Simulation summary

formula & space group & method & result \\
\hline
Cm₂Se₂S & #63 & r2SCAN+rVV10 shifted to the HSE06 gap & computed energy difference ΔE (absorption onset minus band gap) 1.11 eV; direct-transition absorption onset at α = 10 × 10⁴ cm⁻¹ 2.70 eV; direct contribution to the absorption coefficient at 589 nm 1.5 per μm; theoretical maximum power conversion efficiency of a 0.5 μm thick solar cell from direct absorption 8.3 % \\
Ag₂CdSnSeS₃ & #8 & r2SCAN+rVV10 shifted to the HSE06 gap & computed energy difference ΔE (absorption onset minus band gap) 0.06 eV; direct-transition absorption onset at α = 10 × 10⁴ cm⁻¹ 2.41 eV; direct contribution to the absorption coefficient at 589 nm 7.4 per μm; theoretical maximum power conversion efficiency of a 0.5 μm thick solar cell from direct absorption 31.0 % \\
NpHfS₄ & #12 & r2SCAN+rVV10 shifted to the HSE06 gap & computed energy difference ΔE (absorption onset minus band gap) 0.23 eV; direct-transition absorption onset at α = 10 × 10⁴ cm⁻¹ 3.09 eV; direct contribution to the absorption coefficient at 589 nm 0.00 per μm; theoretical maximum power conversion efficiency of a 0.5 μm thick solar cell from direct absorption 10.2 % \\
AmTaF₇ & #11 & r2SCAN shifted to the HSE06 gap & computed energy difference ΔE (absorption onset minus band gap) 0.01 eV; direct-transition absorption onset at α = 10 × 10⁴ cm⁻¹ 1.29 eV; direct contribution to the absorption coefficient at 589 nm 0.00 per μm \\
YAsS₄ & #2 & r2SCAN+rVV10 shifted to the HSE06 gap & computed energy difference ΔE (absorption onset minus band gap) 0.36 eV; direct-transition absorption onset at α = 10 × 10⁴ cm⁻¹ 3.45 eV; direct contribution to the absorption coefficient at 589 nm 0.00 per μm; theoretical maximum power conversion efficiency of a 0.5 μm thick solar cell from direct absorption 9.1 % \\
AgNbS3 & P-1 & r2SCAN+rVV10 shifted to the HSE06 gap & computed energy difference ΔE (absorption onset minus band gap) 0.15 eV; direct-transition absorption onset at α = 10 × 10⁴ cm⁻¹ 1.31 eV; direct contribution to the absorption coefficient at 589 nm 34 per μm; theoretical maximum power conversion efficiency of a 0.5 μm thick solar cell from direct absorption 16.9 % \\
Hg3USe2F6 & C2/m & r2SCAN+rVV10 shifted to the HSE06 gap & computed energy difference ΔE (absorption onset minus band gap) 0.25 eV; direct-transition absorption onset at α = 10 × 10⁴ cm⁻¹ 1.05 eV; direct contribution to the absorption coefficient at 589 nm 0.96 per μm; theoretical maximum power conversion efficiency of a 0.5 μm thick solar cell from direct absorption 17.4 % \\
NbBr5 & P-1 & r2SCAN+rVV10 shifted to the HSE06 gap & computed energy difference ΔE (absorption onset minus band gap) 0.13 eV; direct-transition absorption onset at α = 10 × 10⁴ cm⁻¹ 2.66 eV; direct contribution to the absorption coefficient at 589 nm 0.00 per μm; theoretical maximum power conversion efficiency of a 0.5 μm thick solar cell from direct absorption 11.2 % \\
BaHfS₃ & #12 & r2SCAN+rVV10 shifted to the HSE06 gap & computed energy difference ΔE (absorption onset minus band gap) 0.05 eV; direct-transition absorption onset at α = 10 × 10⁴ cm⁻¹ 1.96 eV; theoretical maximum power conversion efficiency of a 0.5 μm thick solar cell from direct absorption 31.0 % \\
Na₂TlFeO₄ & #10 & r2SCAN+U shifted to the HSE06 gap & computed energy difference ΔE (absorption onset minus band gap) 0.70 eV; direct-transition absorption onset at α = 10 × 10⁴ cm⁻¹ 3.72 eV; direct contribution to the absorption coefficient at 589 nm 0.00 per μm; theoretical maximum power conversion efficiency of a 0.5 μm thick solar cell from direct absorption 2.3 % \\
La₂HCl₃ & #12 & r2SCAN+rVV10 shifted to the HSE06 gap & computed energy difference ΔE (absorption onset minus band gap) 0.11 eV; direct-transition absorption onset at α = 10 × 10⁴ cm⁻¹ 0.87 eV; direct contribution to the absorption coefficient at 589 nm 38 per μm; theoretical maximum power conversion efficiency of a 0.5 μm thick solar cell from direct absorption 17.8 % \\
YPuO₄ & #123 & r2SCAN shifted to the HSE06 gap & computed energy difference ΔE (absorption onset minus band gap) 0.40 eV; direct-transition absorption onset at α = 10 × 10⁴ cm⁻¹ 2.11 eV; direct contribution to the absorption coefficient at 589 nm 9.9 per μm; theoretical maximum power conversion efficiency of a 0.5 μm thick solar cell from direct absorption 19.1 % \\
K2LiBi & Cmcm & r2SCAN+rVV10 shifted to the HSE06 gap & computed energy difference ΔE (absorption onset minus band gap) 0.25 eV; direct-transition absorption onset at α = 10 × 10⁴ cm⁻¹ 2.05 eV; direct contribution to the absorption coefficient at 589 nm 11 per μm; theoretical maximum power conversion efficiency of a 0.5 μm thick solar cell from direct absorption 23.1 % \\
BiIn2AlS6 & C2/c & r2SCAN+rVV10 shifted to the HSE06 gap & computed energy difference ΔE (absorption onset minus band gap) 0.65 eV; direct-transition absorption onset at α = 10 × 10⁴ cm⁻¹ 3.04 eV; direct contribution to the absorption coefficient at 589 nm 0.00 per μm; theoretical maximum power conversion efficiency of a 0.5 μm thick solar cell from direct absorption 6.7 % \\
Pb₂SBr₂ & #63 & r2SCAN+rVV10 shifted to the HSE06 gap & computed energy difference ΔE (absorption onset minus band gap) 0.42 eV; direct-transition absorption onset at α = 10 × 10⁴ cm⁻¹ 3.23 eV; direct contribution to the absorption coefficient at 589 nm 0.00 per μm; theoretical maximum power conversion efficiency of a 0.5 μm thick solar cell from direct absorption 5.9 % \\
Y5V2O12 & C2/m & r2SCAN+U shifted to the HSE06 gap & computed energy difference ΔE (absorption onset minus band gap) 0.22 eV; direct-transition absorption onset at α = 10 × 10⁴ cm⁻¹ 1.91 eV; direct contribution to the absorption coefficient at 589 nm 0.027 per μm; theoretical maximum power conversion efficiency of a 0.5 μm thick solar cell from direct absorption 9.3 % \\
TlBa2AcO5 & Cmc21 & r2SCAN shifted to the HSE06 gap & computed energy difference ΔE (absorption onset minus band gap) 0.40 eV; direct-transition absorption onset at α = 10 × 10⁴ cm⁻¹ 3.39 eV; direct contribution to the absorption coefficient at 589 nm 0.00 per μm; theoretical maximum power conversion efficiency of a 0.5 μm thick solar cell from direct absorption 7.2 % \\
Cs₃La₂NpTe₆ & #12 & r2SCAN+rVV10 shifted to the HSE06 gap & computed energy difference ΔE (absorption onset minus band gap) 0.48 eV; direct-transition absorption onset at α = 10 × 10⁴ cm⁻¹ 3.28 eV; direct contribution to the absorption coefficient at 589 nm 0.00 per μm; theoretical maximum power conversion efficiency of a 0.5 μm thick solar cell from direct absorption 12.9 % \\
Ac2SnCl2 & P-3m1 & r2SCAN+rVV10 shifted to the HSE06 gap & computed energy difference ΔE (absorption onset minus band gap) 0.24 eV; direct-transition absorption onset at α = 10 × 10⁴ cm⁻¹ 1.34 eV; direct contribution to the absorption coefficient at 589 nm 29 per μm; theoretical maximum power conversion efficiency of a 0.5 μm thick solar cell from direct absorption 23.9 % \\
BaCd₂As₂S₆ & #64 & r2SCAN+rVV10 shifted to the HSE06 gap & computed energy difference ΔE (absorption onset minus band gap) 0.34 eV; direct-transition absorption onset at α = 10 × 10⁴ cm⁻¹ 3.44 eV; direct contribution to the absorption coefficient at 589 nm 0.00 per μm; theoretical maximum power conversion efficiency of a 0.5 μm thick solar cell from direct absorption 6.3 % \\
Cs2Hg2UTe4 & P2/m & r2SCAN+rVV10 shifted to the HSE06 gap & computed energy difference ΔE (absorption onset minus band gap) 0.61 eV; direct-transition absorption onset at α = 10 × 10⁴ cm⁻¹ 2.22 eV; direct contribution to the absorption coefficient at 589 nm 4.2 per μm; theoretical maximum power conversion efficiency of a 0.5 μm thick solar cell from direct absorption 17.7 % \\
AgCrGeS3 & Cmcm & r2SCAN shifted to the HSE06 gap & computed energy difference ΔE (absorption onset minus band gap) 0.37 eV; direct-transition absorption onset at α = 10 × 10⁴ cm⁻¹ 1.98 eV; direct contribution to the absorption coefficient at 589 nm 12 per μm; theoretical maximum power conversion efficiency of a 0.5 μm thick solar cell from direct absorption 20.2 % \\
SrCdSbBr & R-3m & r2SCAN+rVV10 shifted to the HSE06 gap & computed energy difference ΔE (absorption onset minus band gap) 0.58 eV; direct-transition absorption onset at α = 10 × 10⁴ cm⁻¹ 2.29 eV; direct contribution to the absorption coefficient at 589 nm 7.2 per μm; theoretical maximum power conversion efficiency of a 0.5 μm thick solar cell from direct absorption 17.2 % \\
AmReH₉ & #194 & r2SCAN shifted to the HSE06 gap & computed energy difference ΔE (absorption onset minus band gap) 0.03 eV; direct-transition absorption onset at α = 10 × 10⁴ cm⁻¹ 1.83 eV; direct contribution to the absorption coefficient at 589 nm 18 per μm; theoretical maximum power conversion efficiency of a 0.5 μm thick solar cell from direct absorption 31.8 % \\